DFT results

We ran HSE06 on Li on Al's site next to interstitial H in wurtzite AlN (P63mc) (charge +1, spin 1, about Cs symmetry, nucleus: N with 4 Al at 1.87 to 1.90 Å, 2.91 Å from the atom with the most spin, mean of 2 alike) (remark: the ground state is unsure) and found that its ¹⁴N principal hyperfine coupling constant (smallest in magnitude) is 0.00 MHz, its intermediate-magnitude principal value of the ¹⁴N hyperfine tensor is 0.01 MHz, its largest-magnitude principal value of the ¹⁴N hyperfine tensor is 4.42 MHz and its core polarisation term of the ¹⁴N isotropic HFCC is -1.38 MHz.

We ran HSE06 on the (Fe_Ga–F_i) defect complex in wurtzite GaN (P63mc, No. 186) (charge -1, spin 5/2, about Cs symmetry, nucleus: N with 3 Ga at 1.88 to 1.96 Å and 1 Fe at 2.06 Å, 2.06 Å from the atom with the most spin) and found that its ¹⁴N principal hyperfine coupling constant (smallest in magnitude) is 4.56 MHz, its intermediate-magnitude principal value of the ¹⁴N hyperfine tensor is 5.21 MHz, its largest-magnitude principal value of the ¹⁴N hyperfine tensor is 8.88 MHz and its core polarisation term of the ¹⁴N isotropic HFCC is -1.45 MHz.

When Fe_B in c-BN (charge 0, spin 5/2, about Td symmetry, nucleus: N with 3 B at 1.53 Å and 1 Fe at 1.81 Å, 1.81 Å from the atom with the most spin, mean of 4 alike) is calculated with HSE06, the ¹⁴N principal hyperfine coupling constant (smallest in magnitude) is 0.37 MHz, the intermediate-magnitude principal value of the ¹⁴N hyperfine tensor is 0.37 MHz, the largest-magnitude principal value of the ¹⁴N hyperfine tensor is 5.62 MHz and the core polarisation term of the ¹⁴N isotropic HFCC is -1.92 MHz.

We ran HSE06 on Os_Si in beta-Si3N4 (charge -1, spin 1/2, about Cs symmetry, nucleus: N with 2 Si at 1.67 Å and 1 Os at 1.89 Å, 1.89 Å from the atom with the most spin) and found that its ¹⁴N principal hyperfine coupling constant (smallest in magnitude) is 3.35 MHz, its intermediate-magnitude principal value of the ¹⁴N hyperfine tensor is 5.60 MHz, its largest-magnitude principal value of the ¹⁴N hyperfine tensor is 13.5 MHz and its core polarisation term of the ¹⁴N isotropic HFCC is -1.11 MHz.